Calculated properties

crystal, system, functional, remark, result
slab of Si(110) whose top-layer atoms are each capped with one H, "etch step (*Si)(*SiH)2SiH + HCl(g) → (*Si)(*SiH)SiHCl + *SiH2 (HCl breaking the Si-Si chain bond), 1.25 nm² cell", HSE06-D3(BJ)//r²SCAN+rVV10, r2SCAN+rVV10 missed its lab check on barriers, "activation barrier relative to the adsorbed reactants 1.91 eV; barrier height relative to the separated reactants 1.74 eV; reverse barrier height 1.63 eV; E_a,overall (largest value of later-state energy minus earlier-state energy) 1.91 eV"
"silanol-terminated SiO2(101) in the α-cristobalite structure, α_OH = 4.9 OH/nm² (single silanols only)", "reaction Al-O-H* + HfCl4 → Al-O-HfCl3* + HCl (next cycle's ligand exchange; following O-H* + AlMe3 → O-AlMe2* + CH4 and then O-AlMe2* + H2O → O-AlMe(OH)* + CH4 and then O-AlMe(OH)* + H2O → O-Al(OH)2* + CH4; the grafted Al is bonded to one O and one OH of the surface), 1.63 nm² cell", RPBE//r²SCAN+rVV10, r2SCAN+rVV10 missed its lab check on barriers, activation barrier relative to the adsorbed state 0.93 eV; transition state energy with respect to the isolated reactants 0.56 eV; reverse activation barrier measured from the adsorbed final state 0.03 eV; overall kinetic barrier for reaction and desorption (largest cumulative climb between any state and a later one) 0.93 eV